First-principles data

HfO6Te2 (P21/c, #14) by G0W0 with spin-orbit coupling → theoretical Eg 5.67 eV